The (112̄0) surface of trigonal AlGaPSb in #156 (4.1 Å thick film) was studied in DFT (PBE), where its mean distance to the nearest neighbour equals 2.398 Å, its distance between the film's outermost nuclei equals 3.015 Å and its shortest distance between two atoms equals 2.314 Å. The (100) surface of tetragonal CdZn₂S₃ (cadmium zinc sulfide) in #119 (3.9 Å thick film) was studied in DFT (PBE), where its mean distance to the nearest neighbour equals 2.308 Å, its distance between the film's outermost nuclei equals 2.366 Å and its shortest distance between two atoms equals 2.265 Å. Within DFT (PBEsol), the (112̄0) surface of rhombohedral Zr₂CN in #166 (6.5 Å thick film) is found to have a mean distance to the nearest neighbour of 2.155 Å, a distance between the film's outermost nuclei of 4.777 Å and a shortest distance between two atoms of 2.134 Å. A sheet of 3R-NbSe2 in R3m (4 layers) was studied in PBE+D3(BJ), where its mean distance to the nearest neighbour equals 2.592 Å, its height between the outermost atoms equals 22.08 Å and its mean spacing of the layers equals 6.234 Å. The (010) surface of MnP-type zirconium monotelluride (7.5 Å thick film) was studied in DFT (PBEsol), where its mean distance to the nearest neighbour equals 2.802 Å, its distance between the film's outermost nuclei equals 6.138 Å and its shortest distance between two atoms equals 2.768 Å. The (100) surface of orthorhombic Ta₃WN₄ (tantalum tungsten nitride) in #44 (7.3 Å thick film) was studied in r2SCAN meta-GGA, where its mean distance to the nearest neighbour equals 2.128 Å, its distance between the film's outermost nuclei equals 5.728 Å and its shortest distance between two atoms equals 2.039 Å. The (110) surface of orthorhombic TaTiGe₂Si₂ in #22 (8.5 Å thick film) was studied in DFT (PBEsol), where its mean distance to the nearest neighbour equals 2.540 Å, its distance between the film's outermost nuclei equals 7.670 Å and its shortest distance between two atoms equals 2.497 Å. Within DFT (PBEsol), the (112̄0) surface of rhombohedral IGZO (InGaZnO₄) in #160 (5.0 Å thick film) is found to have a mean distance to the nearest neighbour of 1.936 Å, a distance between the film's outermost nuclei of 3.551 Å and a shortest distance between two atoms of 1.839 Å. Within DFT (PBEsol), the (010) surface of monoclinic YScIn₂N₄ (yttrium scandium indium nitride) in #12 (8.3 Å thick film) is found to have a mean distance to the nearest neighbour of 2.213 Å, a distance between the film's outermost nuclei of 6.689 Å and a shortest distance between two atoms of 2.089 Å. Within DFT (PBEsol), the (110) surface of ZrTiSi4 in C2/m (10.5 Å film) is found to have a mean distance to the nearest neighbour of 2.483 Å, a distance between the film's outermost nuclei of 9.550 Å and a shortest distance between two atoms of 2.351 Å. Within r2SCAN meta-GGA, the (100) surface of tetragonal RuCuAl₄ intermetallic in #97 (11.9 Å thick film) is found to have a mean distance to the nearest neighbour of 2.479 Å, a distance between the film's outermost nuclei of 9.937 Å and a shortest distance between two atoms of 2.413 Å. Within DFT (PBEsol), the (110) surface of Pd in Fm-3m (16.4 Å film) is found to have a mean distance to the nearest neighbour of 2.703 Å, a distance between the film's outermost nuclei of 14.90 Å and a shortest distance between two atoms of 2.668 Å. Within DFT (PBE), the (111) surface of Ni3In in Pm-3m (4.3 Å film) is found to have a mean distance to the nearest neighbour of 2.490 Å, a distance between the film's outermost nuclei of 2.897 Å and a shortest distance between two atoms of 2.420 Å. The (100) surface of β-gallium oxide (11.9 Å thick film) was studied in r2SCAN meta-GGA, where its mean distance to the nearest neighbour equals 1.868 Å, its distance between the film's outermost nuclei equals 10.04 Å and its shortest distance between two atoms equals 1.832 Å. The (001) surface of monoclinic Ni₃Sn₂Sb₂ (nickel tin antimonide) in #12 (5.1 Å thick film) was studied in DFT (PBEsol), where its mean distance to the nearest neighbour equals 2.518 Å, its distance between the film's outermost nuclei equals 3.015 Å and its shortest distance between two atoms equals 2.492 Å. Within DFT (PBEsol), the (010) surface of monoclinic NiPtGeSi in #11 (3.5 Å thick film) is found to have a mean distance to the nearest neighbour of 2.270 Å, a distance between the film's outermost nuclei of 3.152 Å and a shortest distance between two atoms of 2.190 Å. The (100) surface of orthorhombic ZrTiSi₂ (zirconium titanium silicide) in #31 (5.6 Å thick film) was studied in DFT (PBE), where its mean distance to the nearest neighbour equals 2.503 Å, its distance between the film's outermost nuclei equals 3.919 Å and its shortest distance between two atoms equals 2.396 Å. The (0001) surface of hexagonal MoRu₃ intermetallic in #194 (6.4 Å thick film) was studied in DFT-LDA, where its mean distance to the nearest neighbour equals 2.572 Å, its distance between the film's outermost nuclei equals 4.129 Å and its shortest distance between two atoms equals 2.552 Å. Within DFT (PBE), the (100) surface of orthorhombic VCo₂NiSi₂ (vanadium cobalt nickel silicide) in #31 (5.4 Å thick film) is found to have a mean distance to the nearest neighbour of 2.284 Å, a distance between the film's outermost nuclei of 4.080 Å and a shortest distance between two atoms of 2.215 Å. Within PBE+D3(BJ), a 2D sheet of rhombohedral Pt₂PBr in #160 (2 ML) is found to have a mean distance to the nearest neighbour of 2.458 Å, a height between the outermost atoms of 10.05 Å and a mean spacing of the layers of 6.449 Å. Within r2SCAN meta-GGA, the (100) surface of orthorhombic titanium monosilicide (TiSi) in #65 (7.2 Å thick film) is found to have a mean distance to the nearest neighbour of 2.630 Å, a distance between the film's outermost nuclei of 5.518 Å and a shortest distance between two atoms of 2.597 Å. The (110) surface of zincblende aluminum phosphide in #216 (9.7 Å thick film) was studied in DFT (PBEsol), where its mean distance to the nearest neighbour equals 2.343 Å, its distance between the film's outermost nuclei equals 8.097 Å and its shortest distance between two atoms equals 2.319 Å. The (111) surface of cubic nickel diarsenide (NiAs₂) in #225 (6.7 Å thick film) was studied in DFT (PBEsol), where its mean distance to the nearest neighbour equals 2.460 Å, its distance between the film's outermost nuclei equals 4.702 Å and its shortest distance between two atoms equals 2.446 Å. Within r2SCAN meta-GGA, the (11-20) surface of CdZnS2 in P3m1 (7.9 Å film) is found to have a mean distance to the nearest neighbour of 2.339 Å, a distance between the film's outermost nuclei of 6.582 Å and a shortest distance between two atoms of 2.250 Å. Within DFT (PBE), a (100) surface slab of rhodium germanide (RhGe) (about 9 Å thick, with antimony in place of the outermost germanium) is found to have a mean distance to the nearest neighbour of 2.519 Å, a height between the outermost atoms of 8.383 Å and a distance from a replaced site to the nearest atom of the rest of the film of 2.650 Å. The (112̄0) surface of hexagonal VWN₂ (vanadium tungsten nitride) in #187 (4.2 Å thick film) was studied in DFT (PBE), where its mean distance to the nearest neighbour equals 2.016 Å, its distance between the film's outermost nuclei equals 2.645 Å and its shortest distance between two atoms equals 1.974 Å. Within DFT-LDA, the (001) surface of alpha-MoSi2 in I4/mmm (15.6 Å film) is found to have a mean distance to the nearest neighbour of 2.541 Å, a distance between the film's outermost nuclei of 14.05 Å and a shortest distance between two atoms of 2.483 Å. Within DFT-LDA, the (11-20) surface of TaN in P-6m2 (7.3 Å film) is found to have a mean distance to the nearest neighbour of 2.116 Å, a distance between the film's outermost nuclei of 5.633 Å and a shortest distance between two atoms of 2.030 Å. Within DFT (PBE), the (0001) surface of SnO2 in P3221 (6.4 Å film) is found to have a mean distance to the nearest neighbour of 1.995 Å, a distance between the film's outermost nuclei of 2.996 Å and a shortest distance between two atoms of 1.943 Å. The (100) surface of monoclinic cobalt monogermanide (17.4 Å thick film) was studied in DFT (PBE), where its mean distance to the nearest neighbour equals 2.380 Å, its distance between the film's outermost nuclei equals 15.99 Å and its shortest distance between two atoms equals 2.304 Å. A 2D sheet of orthorhombic lead selenide (PbSe) in #63 (4 ML) was studied in rev-vdW-DF2, where its mean distance to the nearest neighbour equals 2.841 Å, its height between the outermost atoms equals 20.85 Å and its mean spacing of the layers equals 6.002 Å. Within DFT (PBE), the (100) surface of tetragonal MnGaGe (manganese gallium germanide) in #129 (5.9 Å thick film) is found to have a mean distance to the nearest neighbour of 2.519 Å, a distance between the film's outermost nuclei of 4.444 Å and a shortest distance between two atoms of 2.454 Å.